Calculated properties

According to r2SCAN+rVV10, amorphous Ge49S40Se11 (remark: a learned potential made the glass) has a density of 3.909 g/cm³, a Young's modulus of 34.1 GPa, a mean coordination of 2.96, a mean bond length of 2.389 Å and a formation energy of -0.159 eV/atom. According to r2SCAN+rVV10, amorphous Si49B21Sr15Ti15 oxide (remark: a learned potential made the glass) has a density of 2.817 g/cm³, a Young's modulus of 57.7 GPa, a mean coordination of the cations of 4.38, a mean bond length of 1.869 Å and a formation energy of -2.99 eV/atom. At the r²SCAN level, Zr60Ta26Al14 glass (remark: a learned potential made the glass) shows a density of 8.337 g/cm³, a mean coordination of 12.3, a mean bond length of 3.097 Å and a formation energy of 0.0221 eV/atom. According to r2SCAN+rVV10, SiO2-B2O3-Y2O3-Al2O3 glass (molar ratio 58.2:19.9:11.3:10.6) (remark: a learned potential made the glass) has a density of 2.870 g/cm³, a Young's modulus of 76.6 GPa, a mean coordination of the cations of 4.23, a mean bond length of 1.785 Å and a formation energy of -3.03 eV/atom. At the r2SCAN+rVV10 level, amorphous Ti44Pb15Te41 oxide (remark: a learned potential made the glass) shows a density of 5.434 g/cm³, a Young's modulus of 63.4 GPa, a mean coordination of the cations of 5.04, a mean bond length of 2.065 Å and a formation energy of -2.15 eV/atom. At the r2SCAN+rVV10 level, amorphous Al87Zr13 oxide (remark: a learned potential made the glass) shows a density of 3.573 g/cm³, a Young's modulus of 157 GPa, a mean coordination of the cations of 4.87, a mean bond length of 1.869 Å and a formation energy of -3.29 eV/atom. At the r²SCAN level, amorphous Mo50Nb32Ni18 (remark: a learned potential made the glass) shows a density of 9.280 g/cm³, a mean coordination of 12.7, a mean bond length of 2.857 Å and a formation energy of 0.161 eV/atom. At the r2SCAN+rVV10 level, Si0.55Al0.32La0.13O1.43N0.23 glass (remark: a learned potential made the glass) shows a density of 3.322 g/cm³, a Young's modulus of 103 GPa, a mean coordination of the cations of 4.56, a mean bond length of 1.896 Å and a formation energy of -2.84 eV/atom. At the r²SCAN level, Ni63B24Ta13 glass (remark: a learned potential made the glass) shows a density of 10.17 g/cm³, a mean bond length of 2.431 Å and a formation energy of -0.196 eV/atom. According to r2SCAN+rVV10, Se41Sb35As24 glass (remark: a learned potential made the glass) has a density of 5.229 g/cm³, a Young's modulus of 21.2 GPa, a mean coordination of 2.68, a mean bond length of 2.626 Å and a formation energy of -0.0638 eV/atom. At the r2SCAN+rVV10 level, Zr0.59Hf0.41O2 glass (remark: a learned potential made the glass) shows a density of 7.119 g/cm³, a Young's modulus of 143 GPa, a mean coordination of the cations of 6.56, a mean bond length of 2.125 Å and a formation energy of -3.68 eV/atom. At the r²SCAN level, Fe57B20Nb13Co10 glass (remark: a learned potential made the glass) shows a density of 7.658 g/cm³, a mean coordination of 12.1, a mean bond length of 2.522 Å and a formation energy of 0.00269 eV/atom.